Calculated properties

Compound  Symmetry  Case  Theory  Remark  Surface energy [J/m²]  measured
Ni₂InSb (100)  Pmn2₁  5.7 Å thick layer  GGA-PBE  -  1.06  -
Heusler Ni₂MnSn (110)  -  6.4 Å thick layer  GGA-PBE  -  1.25  -
Pb₄SnSeTe₄ (112̄0)  R3m  6.8 Å thick layer  GGA-PBEsol  -  0.45  -
tungsten digermanide (110)  I4/mmm  9.4 Å thick layer  DFT-LDA  doubtful: it includes the strain energy of another functional's geometry  2.01  -
CoNiSi₄ (112̄0)  R3̄m  3.8 Å thick layer  GGA-PBEsol  -  1.74  -
Mo3Sn  P63/mmc  (0001) surface, 9.3 Å film  WC  doubtful: it includes the strain energy of another functional's geometry  1.60  -
iron palladium (112̄0)  R3̄m  8.0 Å thick layer  SevenNet-l3i5 (machine-learned potential)  -  1.48  -
CdZn₄S₄Se (112̄0)  R3m  7.9 Å thick layer  GGA-PBEsol  doubtful: it includes the strain energy of another functional's geometry  0.44  -
InVO₃ (001)  Pnma  7.8 Å thick layer  GGA-PBEsol  -  0.97  -
silica (110)  C222₁  4.3 Å thick layer  SevenNet-l3i5 (machine-learned potential)  -  0.55  SiO2 (phase not stated): mean surface energy 0.3 J/m²
Be₃ZnS₂Te₂ (112̄0)  R3m  9.6 Å thick layer  PET-OMat-S+D3(BJ) (machine-learned potential)  -  0.57  -
α-potassium bifluoride (100)  -  14.0 Å thick layer  GGA-PBEsol  -  0.24  -
Fe₂CoNi (001)  Cmcm  6.1 Å thick layer  GGA-PBEsol  -  2.39  -
hafnium titanate (100)  P2₁  14.6 Å thick layer  MACE-MPA-0 (machine-learned potential)  -  1.13  -
Sr-122 (101)  I4/mmm  7.5 Å thick layer  r2SCAN meta-GGA  doubtful: it includes the strain energy of another functional's geometry  0.47  -
bcc chromium (111)  -  7.3 Å thick layer  AM05  doubtful: it includes the strain energy of another functional's geometry  4.08  Cr (Im-3m): mean surface energy 2.3 J/m² (solid-vapor, at the melting point)
Al₃P₂As (100)  Pmn2₁  3.9 Å thick layer  RPBE  doubtful: it includes the strain energy of another functional's geometry  0.55  -
HfMoN₂ (112̄0)  P6̄m2  7.3 Å thick layer  GGA-PBE  -  1.32  -
TaNiB₂ (001)  Pnma  4.1 Å thick layer  MACE-MPA-0 (machine-learned potential)  -  2.88  -
CoPd  C2/m  (001) surface, 13.1 Å film  BLYP  doubtful: it includes the strain energy of another functional's geometry  1.17  -
wurtzite zinc selenide (101̄0)  -  10.5 Å thick layer  PET-OMAD-S (machine-learned potential)  -  0.35  ZnSe (F-43m): surface energy 0.6 J/m² ((110) face, fracture energy, fracture experiments)
PtPdSi (100)  I4̄m2  6.1 Å thick layer  PW91  doubtful: it includes the strain energy of another functional's geometry  1.24  -
calcium orthostannate (010)  Pbam  14.5 Å thick layer  GGA-PBEsol  -  1.33  -
C₇Si (112̄0)  P3m1  5.3 Å thick layer  non-SCC DFTB+LJ (tight binding)  -  -0.43  -